Calculated properties

Compound; Space group; System; Functional; Remark; ΔEf [eV per atom]
AlGaB4N6; P3m1; -; MACE-MPA-0 (machine-learned potential); -; -0.77
CdCs2Cl2F2; I4/mmm; -; PBE; -; -2.03
Hf5N5SO; Cm; -; SCAN; doubtful: it includes the strain energy of another functional's geometry; -2.08
Al2Ga5InP6Sb2; Fmm2; -; SCAN; doubtful: it includes the strain energy of another functional's geometry; -0.39
beryllium lanthanum yttrium arsenide (Be3LaYAs4); P-6m2; -; rSCAN; -; -0.70
WMoO6; Pmc21; -; optB86b-vdW; doubtful: it includes the strain energy of another functional's geometry; -2.16
NiO8ICl; R3; 2D slab, 1 layer; LDA; doubtful: it includes the strain energy of another functional's geometry; -0.07
Bi2Sb2S3Te3; Cm; sheet, 1 layer; PBE+D3(BJ); -; -0.19
indium aluminum oxide (InAlO3); Cm; -; LAK; doubtful: it includes the strain energy of another functional's geometry; -2.49
Mo2Se3Te; -; 2D slab; PET-OMAD-S (machine-learned potential); -; -0.58
hafnium titanium hydride (HfTiH2); Pm; -; PBE; -; -0.36
Zn3Ga2AlIn3O12; Cm; -; MACE-MPA-0 (machine-learned potential); -; -1.93